DFT results

With r2SCAN meta-GGA, we obtain for Al2LuMg3N3O3 (space group C2/m) an average of the 6 shortest interatomic distances from the Al site of 2.100 Å.
Calculations on AlInCl6 (space group C2/c) with rev-vdW-DF2 yield an average of the 6 shortest interatomic distances from the Al site of 2.347 Å.
Calculations on GeAl2S4 (space group C2/m) with r2SCAN meta-GGA yield an average of the 6 shortest interatomic distances from the Al site of 2.434 Å.
Calculations on Al3HfC2N2 (space group C2/m) with r2SCAN meta-GGA yield an average of the 6 shortest interatomic distances from the Al site of 2.160 Å.